| compound | space group | system | method | remark | result |
|---|---|---|---|---|---|
| tetragonal NiRhMg<sub>4</sub> | I422, no. 97 | - | hybrid DFT (HSE06) | - | calculated E<sub>gap</sub> 0.0 eV |
| rhombohedral Sn<sub>2</sub>Mg<sub>2</sub>Ca<sub>2</sub>Ba | R-3m, no. 166 | (10-11) slab, d<sub>slab</sub> = 13.0 Å | DFT (PBEsol) | - | work function 3.4 eV |
| Sc4CSb2 | I4/mmm | neutral Sc vacancy (14-fold site), 35-atom cell | DFT (r2SCAN) | doubtful: a label or description may not fit the structure that was computed | mean outward relaxation of the nearest neighbours around the defect 0.035 Å |
| trigonal RhNaRb<sub>2</sub>Cl<sub>6</sub> | P-3m1, no. 164 | - | DFT (PBEsol) | - | θ<sub>D</sub>^el 162.7 K |
| hexagonal Zn<sub>3</sub>Mg<sub>5</sub> | P6<sub>3</sub>/mcm, no. 193 | H<sub>i</sub>[0] center, supercell of 32 atoms | DFT (PBEsol) | - | DOS within ~0.4 eV of E<sub>F</sub> 0.335 states/eV per atom |
| Al | P31m | neutral Al vacancy (site 3 of 4), 54-atom cell | DFT (PBEsol) | - | mean outward relaxation of the nearest neighbours around the defect -0.038 Å; largest displacement of a host atom 0.127 Å |
| triclinic Zr<sub>3</sub>Hf<sub>9</sub>N<sub>5</sub>F | P1, no. 1 | dopants far apart | DFT (r2SCAN) | doubtful: the reference from which the result counts may be unsound | pair association energy (negative favors association) 0.013 eV |
| tetragonal RhZr<sub>4</sub>Ge | I422, no. 97 | (100) slab, d<sub>slab</sub> = 6.5 Å | DFT (PBEsol) | - | work function 3.4 eV |
| Ir6Zn5Ge | Cmmm | (010) surface, 19.1 Å film | hybrid DFT (HSE06) | - | DOS within ~0.2 eV of E<sub>F</sub> 0.243 states/eV per atom |
| tetragonal YLaBC<sub>2</sub> | I4mm, no. 107 | (100) slab, d<sub>slab</sub> = 5.6 Å | DFT (r2SCAN) | doubtful: the cell's symmetry or starting geometry may have kept it from a lower structure | work function 3.7 eV |
| Sn<sub>2</sub>GaLa<sub>6</sub> | - | (10-10)-oriented film, thickness t ≈ 7 Å (ordered-cell indices) | hybrid DFT (HSE06) | - | work function 2.8 eV |
| CrRu3 | P63/mmc | - | SevenNet-l3i5 (machine-learned potential) | - | single-crystal elastic constant C44 69.50 GPa; Poisson's ratio (Voigt–Reuss–Hill average) 0.355; v<sub>L</sub> (polycrystal) 5.774 km s⁻¹; v<sub>t</sub> (polycrystal) 2.736 km s⁻¹; θ<sub>D</sub>^el 384.9 K |
| hexagonal GaNb<sub>3</sub>C<sub>2</sub> | P6<sub>3</sub>/mmc, no. 194 | - | DFT (r2SCAN) | - | length of lattice vector a 3.121 Å; unit-cell parameter c 18.97 Å |
| rhombohedral AcFBrI | R3m, no. 160 | two-dimensional (2D) nanosheet, 1 ML | r2SCAN+D3(BJ) | - | cleavage energy E<sub>cl</sub> 0.2 J/m² |
| orthorhombic Pd<sub>2</sub>Ta | Immm, no. 71 | Hf<sub>Ta</sub> center, on 1 of 9 sublattice sites | r2SCAN+SOC | - | DOS within ~0.4 eV of E<sub>F</sub> 0.550 states/eV per atom |
| hexagonal Ga<sub>2</sub>S<sub>3</sub> | - | Br<sub>S</sub> center (site 3 of 3), on 1 of 18 sublattice sites | hybrid DFT (HSE06) | - | ΔE<sub>sub</sub> 1.4 eV |
| hexagonal Pd<sub>4</sub>LaCaGe<sub>2</sub> | P-6m2, no. 187 | Al<sub>Ge</sub> center, on 1 of 8 sublattice sites | SG4 | - | DOS within ~0.4 eV of E<sub>F</sub> 0.571 states/eV per atom |
| tetragonal Zn<sub>2</sub>PAt | I-42d, no. 122 | (110) slab, d<sub>slab</sub> = 6.3 Å | mBEEF | - | electron affinity χ 3.9 eV |
| YZnAsO | R-3m | neutral As vacancy, 32-atom cell, from the pure elements | DFT (PBEsol) | doubtful | defect formation enthalpy ΔH<sub>f</sub> 2.3 eV |
| In6As5Sb | P-4m2 | - | SOGGA | - | formation energy -0.1 eV/atom |
| trigonal Zn<sub>3</sub>Cd<sub>5</sub>S<sub>7</sub>Se | P3m1, no. 156 | P<sub>S</sub> center (site 5 of 7), on 1 of 21 sublattice sites | DFT (r2SCAN) | - | ΔE<sub>sub</sub> 2.5 eV |
| monoclinic AgAu<sub>4</sub> | C2/m, no. 12 | Cd<sub>Au</sub> center, on 1 of 24 sublattice sites | DFT (PBEsol) | - | ΔE<sub>sub</sub> -0.4 eV |
| rhombohedral VSe<sub>2</sub>H | R3m, no. 160 | two-dimensional (2D) nanosheet, 2-layer stack | HSE06+D3(BJ) | - | calculated E<sub>gap</sub> 1.7 eV |
| rutile SnO2 | P42/mnm | Li substituting for Sn, 1 in 8 | DFT (PBEsol) | doubtful: the cell isn't fully relaxed | M<sub>tot</sub> per cell 2.953 μB; largest local spin magnetic moment μ<sub>spin</sub> 0.380 μB |
| hexagonal OsZrAs | P-62m, no. 189 | - | r2SCAN+SOC | - | DOS within ~0.2 eV of E<sub>F</sub> 0.551 states/eV per atom |
| Nb5MoC3N3 | P3m1 | neutral N vacancy (site 1 of 3), 48-atom cell, from the pure elements | DFT (PBEsol) | - | defect formation enthalpy ΔH<sub>f</sub> 2.4 eV |
| NiFe2Se4 | C2/m | - | DFT (PBEsol) | - | formation energy -0.3 eV/atom |
| orthorhombic AlPt<sub>6</sub>Mg<sub>5</sub> | Immm, no. 71 | (001) slab, d<sub>slab</sub> = 6.2 Å | DFT (r2SCAN) | - | work function 4.2 eV |
| trigonal HgAs<sub>2</sub> | P-3m1, no. 164 | Al<sub>Hg</sub> center, doped with 11.1% aluminum | hybrid DFT (HSE06) | - | calculated energy of the lowest unoccupied state relative to the highest occupied state 0.000 eV |
| cubic AlSr<sub>3</sub>O | Pm-3m, no. 221 | V<sub>Al</sub>[0] center, 40-site supercell, all Δμ = 0 relative to the elemental phases | DFT (PBEsol) | - | defect formation enthalpy ΔH<sub>f</sub> 0.7 eV |
| monoclinic ZnCuP<sub>2</sub>O<sub>7</sub> | C2, no. 5 | - | HSEsol | doubtful | calculated largest gap near E<sub>F</sub> 3.373 eV |
| trigonal In<sub>2</sub>CuAgNi<sub>2</sub> | P3m1, no. 156 | - | MACE-MPA-0 (machine-learned potential) | without LO-TO splitting | ω<sub>max</sub>(Γ) 191 cm⁻¹ |